We ran r2SCAN+rVV10 on Y2SiTe [#166] and found that its volume-specific absorption cross-section σ_abs/V of a small sphere in H₂O (400–700 nm) is 15 μm²/μm³ and its volume-specific absorption cross-section σ_abs/V of a small sphere in H₂O (700–1350 nm) is 5.8 μm²/μm³.
We ran r²SCAN on Ca8PtZn2 [C2/m] and found that its volume-specific absorption cross-section σ_abs/V of a small sphere in H₂O (400–700 nm) is 43 μm²/μm³ and its volume-specific absorption cross-section σ_abs/V of a small sphere in H₂O (700–1350 nm) is 7.3 μm²/μm³.
When AuMoV2 [#129] is calculated with r²SCAN, the volume-specific absorption cross-section σ_abs/V of a small sphere in H₂O (400–700 nm) is 10 μm²/μm³ and the volume-specific absorption cross-section σ_abs/V of a small sphere in H₂O (700–1350 nm) is 2.7 μm²/μm³.
We ran r²SCAN on Ca2Au7In [P-4m2] and found that its volume-specific absorption cross-section σ_abs/V of a small sphere in H₂O (400–700 nm) is 30 μm²/μm³ and its volume-specific absorption cross-section σ_abs/V of a small sphere in H₂O (700–1350 nm) is 4.7 μm²/μm³.